When the removal of one surface atom as ZnF2(g) on initially bare amorphous InGaZnO4, after replacing 3.4 O per nm² by 2 F each (1.16 nm² cell) is calculated with r2SCAN+rVV10 (remark: not checked against measurements; a rebuilt layer, which a real surface needn't reach; an upper bound; one patch of a glass that a learned potential made), the removal energy at the easiest site found, with any ligands taken from the surface is 4.00 eV.